Simulation summary

With PBE, we obtain for tetragonal CsO$_2$ (at 0.5 GPa) a relative change in volume ΔV/V$_0$ of -2.607 %.
Calculations on alpha-Mg (at 6 GPa) with r2SCAN yield a relative change in volume ΔV/V$_0$ of -11.17 %.
With PBE, we obtain for ZnSiPBi [R3m] (at 0.5 GPa) a relative change in volume ΔV/V$_0$ of -1.010 %.
With rev-vdW-DF2, we obtain for AlB5N4P2 [P3m1] (at 0.5 GPa) (remark: doubtful: the cell's symmetry or starting geometry may have kept it from a lower structure) a relative change in volume ΔV/V$_0$ of -5.570 %.
With PBEsol, we obtain for tetragonal HfO$_6$SnSr$_2$ [P4/m, no. 83] (at 12 GPa) a relative change in volume ΔV/V$_0$ of -6.369 %.
Calculations on hexagonal Co$_8$Ge$_3$Si [P-6m2, no. 187] (at 7.5 GPa) with r2SCAN yield a relative change in volume ΔV/V$_0$ of -2.973 %.
With r2SCAN, we obtain for Pb2Sn2Se3S [I4/mmm] (at 1.5 GPa) a relative change in volume ΔV/V$_0$ of -2.613 %.
Calculations on Ge2SiC [P-6m2] (at 0.5 GPa) with r2SCAN+D3(BJ) yield a relative change in volume ΔV/V$_0$ of -4.175 %.
With PBEsol, we obtain for trigonal BiO$_6$SbSr [P312, no. 149] (at 20 GPa) a relative change in volume ΔV/V$_0$ of -16.00 %.
Calculations on trigonal Ga$_4$In$_4$SSe$_7$ [P3m1, no. 156] (at 8 GPa) with PBE+D3(BJ) yield a relative change in volume ΔV/V$_0$ of -14.68 %.
Calculations on SnGeSi6 [P-42m] (at 1.5 GPa) with PBEsol yield a relative change in volume ΔV/V$_0$ of -1.778 %.
Calculations on trigonal Cu$_2$Ni$_6$PdSn$_3$ [P-3m1, no. 164] (at 4.5 GPa) with PBEsol yield a relative change in volume ΔV/V$_0$ of -2.365 %.
Calculations on rhombohedral GeSSeSn [R3m, no. 160] (at 4 GPa) with PBEsol yield a relative change in volume ΔV/V$_0$ of -6.449 %.
With PBE, we obtain for rhombohedral AlAsO$_3$ [R3m, no. 160] (at 4.5 GPa) a relative change in volume ΔV/V$_0$ of -4.094 %.
Calculations on hexagonal GeIrPd [P6$_3$/mmc, no. 194] (at 16 GPa) with PBEsol yield a relative change in volume ΔV/V$_0$ of -5.707 %.
With r2SCAN, we obtain for rhombohedral N$_4$Nb$_3$Ta [R-3m, no. 166] (at 7.5 GPa) a relative change in volume ΔV/V$_0$ of -2.166 %.
With PBEsol, we obtain for CoNiSi4 [P4/mmm] (at 3 GPa) a relative change in volume ΔV/V$_0$ of -1.579 %.
Calculations on trigonal Al$_3$B$_2$N$_6$Sc [P3m1, no. 156] (at 4 GPa) with PBE yield a relative change in volume ΔV/V$_0$ of -1.925 %.
Calculations on trigonal MoReSe$_3$Te [P3m1, no. 156] (at 1.5 GPa) with rev-vdW-DF2 yield a relative change in volume ΔV/V$_0$ of -3.712 %.
With PBEsol, we obtain for hexagonal La$_2$O$_3$ [P-3m1, no. 164] (at 9 GPa) a relative change in volume ΔV/V$_0$ of -6.582 %.
Calculations on hexagonal AlInO$_3$ [P6$_3$/mmc, no. 194] (at 4.5 GPa) with PBEsol yield a relative change in volume ΔV/V$_0$ of -2.154 %.
With r2SCAN+rVV10, we obtain for trigonal CGe$_5$Pb$_2$Si$_4$ [P3m1, no. 156] (at 1.5 GPa) a relative change in volume ΔV/V$_0$ of -2.733 %.
With r2SCAN, we obtain for tetragonal CsF$_4$LiZn [P4/mmm, no. 123] (at 8 GPa) a relative change in volume ΔV/V$_0$ of -13.56 %.
Calculations on trigonal AgLaOS [P3m1, no. 156] (at 1.5 GPa) with PBEsol yield a relative change in volume ΔV/V$_0$ of -1.694 %.
Calculations on tetragonal Cu$_2$HfSb$_4$Sr [P4mm, no. 99] (at 4 GPa) with PBE yield a relative change in volume ΔV/V$_0$ of -5.832 %.
With PBEsol, we obtain for trigonal SeSn$_3$Te$_2$ [P-3m1, no. 164] (at 8 GPa) a relative change in volume ΔV/V$_0$ of -11.61 %.
Calculations on trigonal SeTeZn$_2$ [P3m1, no. 156] (at 4 GPa) with PBEsol yield a relative change in volume ΔV/V$_0$ of -6.017 %.
Calculations on tetragonal Cu$_2$FN [P-4m2, no. 115] (at 15 GPa) with r2SCAN yield a relative change in volume ΔV/V$_0$ of -10.31 %.
With PBEsol, we obtain for trigonal Hg$_2$Pb$_2$S$_3$Se [P3m1, no. 156] (at 4.5 GPa) a relative change in volume ΔV/V$_0$ of -8.926 %.
With LDA, we obtain for trigonal B$_2$GaN$_2$P [P3m1, no. 156] (at 15 GPa) a relative change in volume ΔV/V$_0$ of -6.125 %.
With PBEsol, we obtain for La2NiZnSb4 [P-4m2] (at 8 GPa) a relative change in volume ΔV/V$_0$ of -8.537 %.
With PBE+D3(BJ), we obtain for trigonal AgAuBr$_2$ [P3m1, no. 156] (at 2 GPa) a relative change in volume ΔV/V$_0$ of -6.875 %.